First-principles data

We ran r²SCAN+D3(BJ) on monoclinic S2Se2TiZr (space group P2/m, no. 10) (+1.5% (100) biaxial strain) and found that its volume is 22.9 Å³ per atom. When hexagonal BLi (space group P6_3/mmc, no. 194) is calculated with DFT-r2SCAN, the volume is 10.8 Å³ per atom. When monoclinic La5Nb2O12 (space group C2/m, no. 12) is calculated with DFT-PBEsol, the volume is 15.3 Å³ per atom. We ran DFT-HSE06 on rhombohedral BrCsF2 (space group R-3m, no. 166) and found that its volume is 32.2 Å³ per atom.